Calculated properties

- cubic double perovskite Ba2MgWO6 (1 1 0) surface: DFT-PBEsol ionization energy 5.63 eV
- zinc-blende InAs (F-43m), (110) surface: r2SCAN+rVV10 ionization energy 5.10 eV; vs experiment: ionisation energy = 5.31 eV (single crystal, (110) face, 2.5e+15 carriers per cm³, 300 K, photoelectric emission)